First-principles data

DFT-r2SCAN gives MgAg2In2 [Pmmn] an absorption cross section per unit volume of a small sphere in water from 400 to 700 nm of 12 μm²/μm³ and an absorption cross section per unit volume of a small sphere in water from 700 to 1350 nm of 4.4 μm²/μm³.

DFT-r2SCAN gives Y2VZnN [P4/mmm] a 2p orbital population per N atom (occupied states) of 4.2 and an occupied N 2p band center relative to the Fermi level of -4.66 eV.

DFT-r2SCAN predicts that Na2BaCuF8 [No. 2] has a sodium electric field gradient (V_zz) of 0.99 ×10²¹ V/m², an electric field gradient asymmetry η at the sodium nucleus of 0.57, an absolute value of eQV_zz/h at the sodium nucleus of 2.48 MHz, a highest-frequency Na NQR line of 1.30 MHz, a barium electric field gradient (V_zz) of -9.67 ×10²¹ V/m² and an electric field gradient asymmetry η at the barium nucleus of 0.38.

DFT-r2SCAN gives LiCaTa2O6F [No. 74] a convex hull distance ΔE_hull of 40 meV/atom, a cohesive energy E_c of 6.64 eV atom⁻¹, a crystallographic density D_x of 6.26 g/cm^3 and a ΔE_f with SOC of -3.227 eV atom⁻¹.

DFT-r2SCAN predicts that Pd3Pt2Cu3 [No. 71] has a reflectance at a wavelength of 450 nm of 62 %, a reflectance at a wavelength of 550 nm of 67 %, a reflectance at a wavelength of 633 nm of 71 % and a reflectance at a wavelength of 650 nm of 72 %.

DFT-r2SCAN predicts that La5Ru2Pt2 [No. 64] has an average atomic basin volume of lanthanum from Bader analysis of 22.4 Å^3, an average atomic basin volume of ruthenium from Bader analysis of 26.5 Å^3 and an average atomic basin volume of platinum from Bader analysis of 32.2 Å^3.

DFT-r2SCAN predicts that V2Pt9In [No. 123] has a largest local spin moment inside an integration sphere of 1.40 μB.

DFT-r2SCAN gives Sr2Ag15Zn2 [No. 166] a formation energy of -0.09 eV atom⁻¹.

r2SCAN + spin-orbit coupling predicts that NaFeTiS3 [No. 11] has a magnetocrystalline anisotropy constant of 0.037 MJ/m³ and a MAE of 0.013 meV per magnetic atom.

r2SCAN+rVV10 gives KAgOsBr6 [No. 149] a magnitude of the Os spin magnetic moment with spin-orbit coupling of 1.07 μB.

DFT-r2SCAN gives UNi5 [F-43m] a 6d orbital population per U atom (occupied states) of 3.8, an occupied U 6d band center relative to the Fermi level of -3.41 eV, a 5f orbital population per U atom (occupied states) of 2.8, an occupied U 5f band center relative to the Fermi level of -1.60 eV, a 3d orbital population per Ni atom (occupied states) of 8.8 and an occupied Ni 3d band center relative to the Fermi level of -2.19 eV.

DFT-HSE06 predicts that Sc3IrO6 [No. 148] has a computed E_gap of 3.87 eV.